DFT results

Calculations on CsAgCrTe<sub>2</sub> (space group No. 66) with r²SCAN yield a net moment of 0.0 μB per atom.
Calculations on SmAu2In (space group Fm-3m) with PBE (remark: 4f moments left out) yield a net moment of 0.0 μB per atom.